{"compound": "silicon (Si)", "space_group": "P6_3/mmc, hexagonal", "system": "hexagonal-diamond structure, in shear on (0001) along [1-100], other stresses relaxed", "method": "RPBE", "true shear stress (at 21% shear strain) [GPa]": 8.45, "true shear stress (at 24.5% shear strain) [GPa]": 8.70, "true shear stress (at 28% shear strain) [GPa]": 8.63, "true shear stress (at 31.5% shear strain) [GPa]": 8.24}
{"compound": "KNbO3 (perovskite)", "system": "biaxially strained (110) film, ε = 0%, space group R3m, pseudo-cubic frame with a ≤ b", "method": "r²SCAN+rVV10", "remark": "not checked against measurements; the cell is polar, so this may be a frozen ferroelectric's response; one mode may be slightly unstable", "ionic polarization from formal charges [μC/cm²]": 25.5}
{"compound": "NbSi2", "space_group": "P6222", "system": "Sb migration by the vacancy mechanism, on Si's site, paired with a vacancy of Si", "method": "r²SCAN", "Bader charge of Sb (in the lowest state) [e]": -0.40, "magnetic moment of Sb (in the lowest state) [μB]": 0, "relaxation volume (in the lowest state) [Å³]": 7.1, "shortest Sb-Nb distance (in the lowest state) [Å]": 2.65, "shortest Sb-Si distance (in the lowest state) [Å]": 2.71}
{"compound": "monoclinic HfO2", "space_group": "P21/c", "system": "vanadium (V, which isn't a vacancy) on Hf's site, charge -1, spin 1, about C1 symmetry, nucleus: O with 3 Hf at 2.12 to 2.21 Å and 1 V at 2.18 Å, 2.18 Å from the atom with the most spin", "method": "HSE06", "net p spin on the atom (in its PAW sphere) [electrons]": -0.002}
{"compound": "elementary step Si2H6_ad → 2 SiH3_ad on Rh(211) with a Cl precoverage of 5.6 × 10¹⁴ atoms/cm²", "system": "1.07 nm² surface supercell", "method": "rev-vdW-DF2", "remark": "this method missed its lab check on clean surfaces' barriers; an adsorbed state may be short-lived; only a state on top of the layer, and a chemisorbed one may have been missed; it may split as it lands; the path may rise further; only an estimate, as no saddle converged; the top lies below the separated reactants or products", "activation barrier from the adsorbed reactant [eV]": -0.04}
{"compound": "(111) facet of In2O3 in the bixbyite structure, hydroxylated to 3.4 bridging OH per nm²", "system": "Ga atom (in C4H10Ga; bonded to 2 C, and to 2 O of the surface) of the adsorbed product of the step O-H* + GaEt3 → O-GaEt2* + C2H6, at a coverage of 0.56/nm²", "method": "r²SCAN on r²SCAN+rVV10 geometries", "remark": "the product may have lower forms", "Bader charge of Ga (ground state) [e]": 1.46, "Bader charge of Ga (with the core hole, counting its charge) [e]": 1.76, "adsorbate's gain of Bader electrons with the core hole (which overstates the charge transfer)": 0.26}
{"compound": "interstitial Rh in amorphous TiSi2O6", "system": "net charge +1, mean of per-cell minimum-energy sites", "method": "r²SCAN", "remark": "a learned potential made the glass", "Bader charge of Rh [e]": 0.75, "net spin moment [μB]": 1}
{"compound": "atomic I adsorbed on Ir(111) precovered with 13.6 F per nm²", "system": "1.03 nm² cell", "method": "optB88-vdW//rev-vdW-DF2", "remark": "the same calculation in rev-vdW-DF2 missed its lab check on clean surfaces", "adsorption energy (negative if bound) [eV]": -2.77, "change in adsorption energy from the clean surface (positive if weaker) [eV]": 0.25}
{"compound": "tetragonal HfO2:Ca,Ta (P42/nmc, 3.12% Ca and 6.25% Ta relative to all cations)", "system": "unstressed, disorder represented by a single Hf29Ta2CaO64 quasirandom cell", "method": "HSE06", "remark": "not checked against measurements; the tetragonal cell is distorted, and is tetragonal only on average", "theoretical band gap (counting any defect levels) [eV]": 5.5}
{"compound": "near-interface carbon interstitial in Al2O3/4H-SiC(0001)", "system": "interface 1 of 4H-SiC(0001) (Si face) with Al2O3, 4.4 Å into the 4H-SiC, 1 C + 2 Si neighbours bonded for q = +2, 1 C + 3 Si for q = -2", "method": "HISS", "remark": "one site in one model; the same calculation in HSE06 missed its lab check", "transition level above valence band of 4H-SiC (+2/+1) [eV]": 1.10, "transition level above valence band of 4H-SiC (+1/0) [eV]": 1.82, "transition level above valence band of 4H-SiC (0/-1) [eV]": 2.73, "transition level above valence band of 4H-SiC (-1/-2) [eV]": 3.24}
{"compound": "reaction Ti(C6H6)2(g) + (CH3)2NNH2(g) → TiN(s) + 2 C6H6(g) + HN(CH3)2(g) + 1/2 H2(g)", "method": "RPBE//rev-vdW-DF2", "remark": "this method missed its lab check, putting depositions too far uphill", "electronic reaction energy [eV]": -4.40, "reaction free energy with each gas at 1 bar (200 °C) [eV]": -5.45, "reaction free energy with each gas at 1 bar (300 °C) [eV]": -5.64, "reaction free energy with each gas at 1 bar (400 °C) [eV]": -5.83}
{"compound": "rhombohedral barium titanium oxide", "system": "Rh_Ba", "method": "HSE06", "distance from the Rh atom to its nearest neighbour, O (charge 0) [Å]": 1.99, "displacement of the Rh atom from the lattice site (charge 0) [Å]": 1.39, "distance from the Rh atom to its nearest neighbour, O (charge -1) [Å]": 2.06, "displacement of the Rh atom from the lattice site (charge -1) [Å]": 1.64}
{"compound": "zinc-blende indium(III) phosphide", "space_group": "F-43m, cubic", "system": "Sn_In–Cd_In, charge 0, atom: Sn with 4 P at 2.50 to 2.53 Å, part of the defect", "method": "r²SCAN ΔSCF", "remark": "such values missed their lab check, which had only other elements; one k-point can split like atoms by about 0.3 eV", "core-level Sn 3d binding-energy shift (relative to Sn on In's site at charge +1) [eV]": -0.29, "initial-state part of the Sn 3d shift (relative to Sn on In's site at charge +1) [eV]": -0.29, "final-state (screening) part of the Sn 3d shift (relative to Sn on In's site at charge +1) [eV]": 0.00}
{"compound": "AlN with dual cation substitution by Mg (12.5%) and Ge (12.5%) in the layered-hexagonal (h-BN-type) phase, layers held planar", "system": "unstressed, disorder represented by a single Al36Mg6Ge6N48 quasirandom cell", "method": "r²SCAN+rVV10", "mean Bader charge of Al [e]": 2.52, "mean Bader charge of Ge [e]": 2.14, "mean Bader charge of Mg [e]": 1.71, "mean Bader charge of N [e]": -2.37}
{"compound": "ScF3(100), fivefold site", "system": "reaction Sc(SCH3)3* → Sc vacancy + Sc(SCH3)3(g) at a top Sc atom (originally bonded to 5 F), surface unit cell of 1.62 nm²", "method": "HSE06-D3(BJ)//r²SCAN+rVV10", "remark": "not checked against measurements; a state may be metastable; includes a rearrangement of the surface; the vacancy's form may be peculiar to r2SCAN+rVV10", "desorption energy of the etch product [eV]": 6.30}
{"compound": "product complex (PC) of the gas-phase protolysis reaction V(N(CH3)2)4 + CH3OH → V(N(CH3)2)3(CH3O) + HN(CH3)2", "system": "multiplicity = 2", "method": "ωB97M-V//ωB97X-D3(BJ)", "remark": "not checked against measurements", "enthalpy at 298 K relative to the separated reactants [kJ/mol]": -59.0}
{"compound": "Ge(111):H", "system": "neutral Pb atom on Ge's site, surface cell area 1.25 nm²", "method": "r²SCAN+rVV10", "mean length of the Pb atom's bonds to the host (in the top atomic layer) [Å]": 2.63, "mean length of the Pb atom's bonds to the host (in the second atomic layer) [Å]": 2.64, "mean length of the Pb atom's bonds to the host (in the third atomic layer) [Å]": 2.65, "mean length of the Pb atom's bonds to the host (in the fourth atomic layer) [Å]": 2.63, "mean length of the Pb atom's bonds to the host (in the eighth atomic layer) [Å]": 2.62}
{"compound": "aqueous cleavage of the Zn-O bond of Zn(OH)(H2O)2-OZn(OH)(H2O)2 (a cluster model of an oxide of In, Ga, Zn or Sn, such as IGZO or ITO) by two HF", "system": "route starting with metal binding of the new group, in 1 M pre-associated etchant with 3 extra explicit solvent waters", "method": "r²SCAN-D4/SMD//B3LYP-D4", "remark": "this method missed its lab check; includes the metal's uptake of water; the metal may hold too few waters; forms with a further bridge, which can be much lower, were left out", "Gibbs energy of the reactant complex relative to the separated reactants (25 °C) [kJ/mol]": -72.9, "Gibbs energy of the first transition state relative to the separated reactants (Zn-F forms, 25 °C) [kJ/mol]": -58.0, "Gibbs energy of the first intermediate relative to the separated reactants (with the bond whole and a new group other than water on the metal, 25 °C) [kJ/mol]": -79.8, "Gibbs energy of the second transition state relative to the separated reactants (Zn-F forms, 25 °C) [kJ/mol]": -56.2, "Gibbs energy of the second intermediate relative to the separated reactants (with the bond whole and a new group other than water on the metal, 25 °C) [kJ/mol]": -79.7, "Gibbs energy of the third transition state relative to the separated reactants (H transfer, 25 °C) [kJ/mol]": -56.5}
{"compound": "rutile GeO2", "space_group": "P42/mnm", "system": "As on Ge's site next to As on Ge's site, charge +1, spin 1/2, about C2v symmetry, nucleus: Ge with 6 O at 1.85 to 1.92 Å, 2.87 Å from the atom with the most spin", "method": "HSE06", "remark": "this charge is never the stable one; the isotropic part lacks core polarization", "principal ⁷³Ge hyperfine value (smallest in size) [MHz]": -22.2, "principal ⁷³Ge hyperfine value (middle in size) [MHz]": -22.3, "principal ⁷³Ge hyperfine value (largest in size) [MHz]": -22.4}
{"compound": "Si0.5Ge0.5(100) p(2×2) buckled-dimer surface with 6.5 Cl atoms nm⁻² adsorbed on the initially clean surface", "system": "surface unit cell of 1.23 nm²", "method": "r²SCAN+rVV10", "remark": "from a provisional projection; one random arrangement of the alloy", "mean Cl-Ge ICOHP (added Cl bonded to 1 Ge) [eV]": -6.39, "mean Cl-Ge bond order ICOBI (added Cl bonded to 1 Ge)": 0.89}
{"compound": "wurtzite AlN", "space_group": "P63mc", "system": "N on Al's site, charge +1, Cs symmetry, atom: the defect's N, with 3 N as neighbours", "method": "HSE06 at r²SCAN's lattice", "single-atom (Einstein) wavenumber (stiffest axis, with all other atoms held) [cm-1]": 808}
{"compound": "elementary step H2* → 2 H* on the Si-terminated (112) surface of tetragonal MoSi2 bearing 8.1 preadsorbed Cl per nm²", "system": "1.24 nm² surface supercell", "method": "harmonic transition-state theory on optB88-vdW//rev-vdW-DF2", "remark": "the same calculation in rev-vdW-DF2 missed its lab check on clean surfaces' barriers; the layer has a lower arrangement that the search missed; the surface itself rearranges; counts from the reactant's rearranged layer; may include a further rebuilding of the surface; DFT didn't follow the whole path", "log10 of the reaction probability per collision from the gas (300 °C, if the layer doesn't block it)": -9.1}
{"compound": "Al(111) (clean surface)", "system": "O atom (bonded to 3 Al of the surface) of reacted N2O (split into N2 (with no bond to the surface) and O (on Al)), at a coverage of 0.91/nm²", "method": "PBEsol ΔSCF on r²SCAN+rVV10 geometries", "remark": "not checked against measurements; other products may be lower", "core-level O 1s binding-energy shift (relative to O bonded to N in gaseous N2O, after adding the adsorbate-free surface's work function) [eV]": -6.67}
{"compound": "N vacancy near the interface of Al0.5Ga0.5N strained in-plane to the GaN(0001) lattice", "system": "0.9 Å into the GaN from interface 2 (N-face (000-1) GaN against Al0.5Ga0.5N), site bonded to 1 Al + 3 Ga", "method": "HSE06", "remark": "one site in one model; this method missed its lab check", "effective correlation energy U (charge +2) [eV]": -0.20, "effective correlation energy U (charge +1) [eV]": 2.75, "effective correlation energy U (charge 0) [eV]": 0.16}